When HfCl4 adsorbed on a full inhibitor layer of butanethiol (bound by BuSH + OH* → C4H9S* + H2O; 3.8 per nm²) on OH-covered m-HfO2(-111) (terminal hydroxyls: 2.3 nm⁻², bridging hydroxyls: 2.3 nm⁻²) (in-plane cell area 1.31 nm²) is calculated with transition-state theory on optB88-vdW//r²SCAN+rVV10 (remark: not checked against measurements; it binds more strongly between the inhibitors; rates may be too high at low temperature; with estimated vibrations), the activation energy for molecular desorption from the Arrhenius equation at 250 °C is 1.00 eV, the common logarithm of k_des in s⁻¹ for the molecularly adsorbed species leaving intact at 150 °C is 6.5, the common logarithm of k_des in s⁻¹ for the molecularly adsorbed species leaving intact at 250 °C is 8.8 and the common logarithm of k_des in s⁻¹ for the molecularly adsorbed species leaving intact at 350 °C is 10.4. When tricarbonyl(1,3-cyclohexadiene)ruthenium adsorbed on amorphous WO3 slab with a surface OH density of 4.1 per nm², modeling the native oxide on tungsten (in-plane cell area 1.46 nm²) is calculated with transition-state theory on HSE06-D3(BJ)//r²SCAN+rVV10 (remark: not checked against measurements; one patch of a glass that a learned potential made), the activation energy for molecular desorption from the Arrhenius equation at 250 °C is 0.83 eV, the common logarithm of k_des in s⁻¹ for the molecularly adsorbed species leaving intact at 150 °C is 7.9, the common logarithm of k_des in s⁻¹ for the molecularly adsorbed species leaving intact at 250 °C is 9.8, the common logarithm of k_des in s⁻¹ for the molecularly adsorbed species leaving intact at 350 °C is 11.1 and the common logarithm of k_des in s⁻¹ for the molecularly adsorbed species leaving intact at 450 °C is 12.0. When tris(acetylacetonato)rhodium adsorbed on a-Si3N4 surface bearing 4.3 NH2 groups and 4.3 NH groups per nm² (in-plane cell area 2.33 nm²) is calculated with transition-state theory on r²SCAN+rVV10 (remark: not checked against measurements; one patch of a glass that a learned potential made; the slab has a lower form), the activation energy for molecular desorption from the Arrhenius equation at 250 °C is 0.99 eV, the log10 of the pre-exponential factor for molecular desorption in s⁻¹ at 250 °C is 19.3, the common logarithm of k_des in s⁻¹ for the molecularly adsorbed species leaving intact at 150 °C is 7.5, the common logarithm of k_des in s⁻¹ for the molecularly adsorbed species leaving intact at 250 °C is 9.8, the common logarithm of k_des in s⁻¹ for the molecularly adsorbed species leaving intact at 350 °C is 11.3 and the common logarithm of k_des in s⁻¹ for the molecularly adsorbed species leaving intact at 450 °C is 12.4. When tricarbonyl(trimethylenemethane)ruthenium adsorbed on a full inhibitor layer of (3-aminopropyl)triethoxysilane (bound by APTES → SiC9H22NO3* + ½ H2; 1.3 per nm²), less one molecule per cell, on bare (0001) face of ruthenium (in-plane cell area 1.57 nm²) is calculated with transition-state theory on optB88-vdW//r²SCAN+rVV10 (remark: not checked against measurements; with estimated vibrations), the activation energy for molecular desorption from the Arrhenius equation at 250 °C is 0.91 eV, the common logarithm of k_des in s⁻¹ for the molecularly adsorbed species leaving intact at 150 °C is 7.3, the common logarithm of k_des in s⁻¹ for the molecularly adsorbed species leaving intact at 250 °C is 9.4 and the common logarithm of k_des in s⁻¹ for the molecularly adsorbed species leaving intact at 350 °C is 10.8. When H2 adsorbed on amorphous Ta2O5 with 4.7 OH per nm², carrying the product of O-H* + MoO2Br2 → O-MoO2Br* + HBr (1.27 nm² cell) is calculated with transition-state theory on HSE06-D3(BJ)//r²SCAN+rVV10 (remark: not checked against measurements; one patch of a glass that a learned potential made; the precursor's own reaction is doubtful; the reference surface relaxed to a lower form; the slab has a lower form), the activation energy for molecular desorption from the Arrhenius equation at 250 °C is 0.04 eV, the common logarithm of k_des in s⁻¹ for the molecularly adsorbed species leaving intact at 150 °C is 11.9, the common logarithm of k_des in s⁻¹ for the molecularly adsorbed species leaving intact at 250 °C is 12.0, the common logarithm of k_des in s⁻¹ for the molecularly adsorbed species leaving intact at 350 °C is 12.1 and the common logarithm of k_des in s⁻¹ for the molecularly adsorbed species leaving intact at 450 °C is 12.1. We ran transition-state theory on r²SCAN+rVV10 on tetrakis(dimethylamido)hafnium adsorbed on a full inhibitor layer of (dimethylamino)trimethylsilane (bound by SiMe3(NMe2) → SiC3H9* + C2H6N*; 1.3 per nm²), less one molecule per cell, on clean C54-TiSi2(001) (in-plane cell area 1.57 nm²) (remark: not checked against measurements; the slab has a lower form; with estimated vibrations) and found that its activation energy for molecular desorption from the Arrhenius equation at 250 °C is 3.19 eV, its common logarithm of k_des in s⁻¹ for the molecularly adsorbed species leaving intact at 150 °C is -14.0, its common logarithm of k_des in s⁻¹ for the molecularly adsorbed species leaving intact at 250 °C is -6.7 and its common logarithm of k_des in s⁻¹ for the molecularly adsorbed species leaving intact at 350 °C is -1.8. When MoCl5 adsorbed on a full inhibitor layer of butanethiol (bound by BuSH → C4H9S* + ½ H2; 5.3 per nm²), less one molecule per cell, on W(110)-(2×1)-O (0.5 ML, threefold hollow sites) (in-plane cell area 1.70 nm²) is calculated with transition-state theory on r²SCAN+rVV10 (remark: not checked against measurements; each molecule is taken to wait as the bound ion; the adsorbed precursor is ionized, so this holds only at about one per cell; the reference layer relaxed to a lower form; with estimated vibrations), the activation energy for molecular desorption from the Arrhenius equation at 400 °C is 1.73 eV, the log10 of the pre-exponential factor for molecular desorption in s⁻¹ at 400 °C is 16.8, the common logarithm of k_des in s⁻¹ for the molecularly adsorbed species leaving intact at 250 °C is 0.2, the common logarithm of k_des in s⁻¹ for the molecularly adsorbed species leaving intact at 400 °C is 3.9 and the common logarithm of k_des in s⁻¹ for the molecularly adsorbed species leaving intact at 550 °C is 6.3. We ran transition-state theory on r²SCAN+rVV10 on tricarbonyl(trimethylenemethane)ruthenium adsorbed on a full inhibitor layer of 3-hexyne (bound by hexyne → C6H9* + ½ H2; 3.0 per nm²) on bare (111) face of platinum (in-plane cell area 1.67 nm²) (remark: not checked against measurements; with estimated vibrations) and found that its activation energy for molecular desorption from the Arrhenius equation at 250 °C is 0.53 eV, its log10 of the pre-exponential factor for molecular desorption in s⁻¹ at 250 °C is 17.6, its common logarithm of k_des in s⁻¹ for the molecularly adsorbed species leaving intact at 150 °C is 11.2 and its common logarithm of k_des in s⁻¹ for the molecularly adsorbed species leaving intact at 250 °C is 12.4. We ran transition-state theory on r²SCAN+rVV10 on bis(ethylbenzene)molybdenum adsorbed on Cl-terminated α-cristobalite SiO2(101) (4.9 Cl/nm²) (in-plane cell area 1.63 nm²) (remark: not checked against measurements) and found that its activation energy for molecular desorption from the Arrhenius equation at 250 °C is 0.53 eV, its log10 of the pre-exponential factor for molecular desorption in s⁻¹ at 250 °C is 18.0, its common logarithm of k_des in s⁻¹ for the molecularly adsorbed species leaving intact at 150 °C is 11.7 and its common logarithm of k_des in s⁻¹ for the molecularly adsorbed species leaving intact at 250 °C is 12.9. We ran transition-state theory on HSE06-D3(BJ)//r²SCAN+rVV10 on HfCl4 adsorbed on NH2/H-terminated Si(100)-(2×1) (one of each per dimer, all NH2 on the same side of the dimer row) (in-plane cell area 1.18 nm²) (remark: not checked against measurements) and found that its activation energy for molecular desorption from the Arrhenius equation at 250 °C is 1.86 eV, its common logarithm of k_des in s⁻¹ for the molecularly adsorbed species leaving intact at 150 °C is -3.8, its common logarithm of k_des in s⁻¹ for the molecularly adsorbed species leaving intact at 250 °C is 0.4, its common logarithm of k_des in s⁻¹ for the molecularly adsorbed species leaving intact at 350 °C is 3.3 and its common logarithm of k_des in s⁻¹ for the molecularly adsorbed species leaving intact at 450 °C is 5.4. When HfCl4 adsorbed on a full inhibitor layer of butanethiol (bound by BuSH + OH* → C4H9S* + H2O; 3.8 per nm²), less one molecule per cell, on disordered RuO2 adlayer on Ru(0001) with surface OH coverage of 3.8 per nm² (model of native RuOx on Ru) (in-plane cell area 1.57 nm²) is calculated with transition-state theory on r²SCAN+rVV10 (remark: not checked against measurements; its electronic state is in doubt; one patch of a glass that a learned potential made; the reference layer relaxed to a lower form; with estimated vibrations), the activation energy for molecular desorption from the Arrhenius equation at 250 °C is 1.67 eV, the log10 of the pre-exponential factor for molecular desorption in s⁻¹ at 250 °C is 18.7, the common logarithm of k_des in s⁻¹ for the molecularly adsorbed species leaving intact at 150 °C is -1.1, the common logarithm of k_des in s⁻¹ for the molecularly adsorbed species leaving intact at 250 °C is 2.7 and the common logarithm of k_des in s⁻¹ for the molecularly adsorbed species leaving intact at 350 °C is 5.2. When (dimethylamino)dimethyl(3,3,3-trifluoropropyl)silane adsorbed on TiN (100), bare (in-plane cell area 1.16 nm²) is calculated with transition-state theory on rev-vdW-DF2//r²SCAN+rVV10 (remark: not checked against measurements), the activation energy for molecular desorption from the Arrhenius equation at 250 °C is 1.01 eV, the common logarithm of k_des in s⁻¹ for the molecularly adsorbed species leaving intact at 150 °C is 8.2, the common logarithm of k_des in s⁻¹ for the molecularly adsorbed species leaving intact at 250 °C is 10.5, the common logarithm of k_des in s⁻¹ for the molecularly adsorbed species leaving intact at 350 °C is 12.1 and the common logarithm of k_des in s⁻¹ for the molecularly adsorbed species leaving intact at 450 °C is 13.1.